First-principles data

Task: estimate the ωB97X-D3(BJ) result for gaseous ZrFCl⁻ (doublet, anion of: chlorofluorozirconium) (remark: a ground state's spin is unsure).
Answer: zero-point energy correction 0.055 eV

Task: estimate the ωB97X-D3(BJ) result for gaseous RhOI (name: iodooxorhodium).
Answer: zero-point energy correction 0.084 eV

Task: estimate the ωB97X-D3(BJ) result for gaseous AlH2(NEtMe)⁺ (doublet, cation of: (ethylmethylamido)dihydridoaluminium).
Answer: zero-point energy correction 3.344 eV

Q: What does ωB97X-D3(BJ) give for gaseous MeSH⁺ (doublet, cation of: methanethiol)?
A: The zero-point energy correction is 1.232 eV, the lowest harmonic vibrational wavenumber is 221 cm⁻¹ and the highest harmonic vibrational frequency is 3197 cm⁻¹.

Q: What does ωB97X-D3(BJ) give for gaseous (SiH2O)3⁺ (doublet, cation of: cyclotrisiloxane)?
A: The zero-point energy correction is 1.735 eV.

Q: What does ωB97X-D3(BJ) give for gaseous C2HCl3⁻ (doublet, anion of: trichloroethylene)?
A: The zero-point energy correction is 0.604 eV, the lowest harmonic vibrational wavenumber is 58 cm⁻¹ and the highest harmonic vibrational frequency is 3263 cm⁻¹.

Task: estimate the ωB97X-D3(BJ) result for gaseous SiCl3(dmae) (name: trichloro(2-dimethylaminoethoxy)silane).
Answer: zero-point energy correction 4.153 eV

Task: estimate the ωB97X-D3(BJ) result for gaseous Ge(SiH3)⁻ (triplet, anion of: (silyl)germanium).
Answer: zero-point energy correction 0.636 eV, lowest harmonic vibrational wavenumber 325 cm⁻¹ and highest harmonic vibrational frequency 2081 cm⁻¹